Computed values

## gas-phase reaction ZnMe(SH) → ZnMe + SH
a collision-limit estimate on ωB97M(2)//PBE0-D3(BJ) results
remark: not checked against measurements
log10 of the upper limit to the high-pressure-limit rate constant (s⁻¹) at 200 °C: -23.8
log10 of the upper limit to the high-pressure-limit rate constant (s⁻¹) at 300 °C: -16.8
log10 of the upper limit to the high-pressure-limit rate constant (s⁻¹) at 400 °C: -11.8